{"formula": "LaCo2SiP", "sg": "I4mm", "case": "(100) facet, 7.9 Å film", "xc": "PBEsol", "magnetic moment per atom [Bohr magnetons per atom]": 0.00}
{"formula": "Ru2Co2NiAl5", "sg": "Amm2", "case": "(010) facet, 4.1 Å film", "xc": "r2SCAN", "magnetic moment per atom [Bohr magnetons per atom]": 0.33}